Simulation summary

With r2SCAN+U, we obtain for Rb2ZnNiF6 (Fm-3m) a nearest neighbours (Ni–F) of 2.04 Å, a nearest neighbours (Zn–F) of 2.05 Å and a nearest neighbours (Rb–F) of 2.89 Å.

Calculations on WGdO4Cl (C2/m) with r2SCAN shifted to the HSE06 gap yield a refractive index at 589 nm (along b) of 1.86, a refractive index at 589 nm (along c) of 1.95 and a refractive index at 589 nm (perpendicular to the bc plane) of 1.96.

With r²SCAN, we obtain for Ba2Ti3Ir4O18 (barium titanium iridium oxide) (P21/c) a volume of 12.1 Å³/atom.

Calculations on orthorhombic SiAs2 with r2SCAN+rVV10 yield an electron effective mass of 0.31 m_e.

With r2SCAN+rVV10, we obtain for Bi3Y6TeSe2 (C2/m) an elastic constant (C11) of 118 GPa, an elastic constant (C12) of 34.0 GPa, an elastic constant (C13) of 51.8 GPa, an elastic constant (C22) of 118 GPa, an elastic constant (C23) of 51.9 GPa and an elastic constant (C33) of 103 GPa.

Calculations on Pd3Pt4In2 (C2/m) with r²SCAN yield an interband ε2 (3 eV) of 11 and an interband ε2 (5 eV) of 5.3.

Calculations on C10H9ClN2O4 (P21) with r2SCAN+rVV10 yield an energy above hull of 364 meV/atom, a cohesive energy of 4.88 eV/atom and a density of 1.68 g/cm³.

With r²SCAN, we obtain for In4Ga4Sn intermetallic (I4/mmm) a unscreened plasma energy of free electrons of 9.71 eV, a least unscreened plasma energy over polarisations of 9.60 eV, a lowest plasmon of 12.22 eV, a plasmonic quality −ε1/ε2 at 633 nm of 2.3, a sunlight absorbed by an opaque piece of 11 % and a daylight through a 10 nm film of 11 %.

With r²SCAN, we obtain for NiPd5Pt2 intermetallic (I4/mmm) a states at the Fermi level of 1.06 per eV per atom.

With r2SCAN+U, we obtain for PbCo3C4O12 (R32) an electron density of states mass of 25 m_e, an effective density of conduction states at 300 K of 3.2e+21 per cm³, a distance to the next conduction band of its spin of 0.09 eV, a distance to the conduction bottom of the other spin of 0.06 eV, a hole mass of 3.7 m_e and a hole density of states mass of 2.9 m_e.

Calculations on TiMn2Ir3 intermetallic (Cmmm) with r²SCAN yield a field gradient Vzz (Ti) of 0.30 ×10²¹ V/m², a field gradient's asymmetry (Ti) of 0.46, a quadrupole coupling size (Ti) of 1.81 MHz and a highest NQR line (Ti) of 0.378 MHz.

With r2SCAN+U+rVV10, we obtain for MnAlCl5 (C2/c) a computed least direct gap of 4.55 eV.

With r²SCAN, we obtain for SrPdZn intermetallic (Pnma) an elastic constant (C11) of 83.0 GPa, an elastic constant (C12) of 38.6 GPa, an elastic constant (C13) of 41.4 GPa, an elastic constant (C22) of 96.2 GPa, an elastic constant (C23) of 56.7 GPa and an elastic constant (C33) of 82.0 GPa.

With r²SCAN, we obtain for Mg7Al10 intermetallic (R-3m) a mean Bader basin volume (Mg) of 8.7 Å³ and a mean Bader basin volume (Al) of 28.1 Å³.

Calculations on YScO3 (yttrium scandium oxide) (P63/mmc) with GW (G0W0@r2SCAN) yield a computed least direct gap of 5.79 eV, a quasiparticle weight at valence top of 0.77, a quasiparticle weight at conduction bottom of 0.81, a computed band gap with spin-orbit coupling of 5.78 eV and a computed least direct gap with spin-orbit coupling of 5.78 eV. When YScO3 (phase not stated) is measured, the band gap is 5.8 eV (film, co-sputtered on Ge).

Calculations on Ca3Ga2Sn4 intermetallic (C2/m) with r²SCAN yield an electrons per atom (filled shells, Ga 4s) of 1.2, a band centre from the Fermi level (filled shells, Ga 4s) of -6.39 eV, an electrons per atom (filled shells, Ga 4p) of 2.3, a band centre from the Fermi level (filled shells, Ga 4p) of -3.19 eV, an electrons per atom (filled shells, Sn 5s) of 1.5 and a band centre from the Fermi level (filled shells, Sn 5s) of -6.93 eV.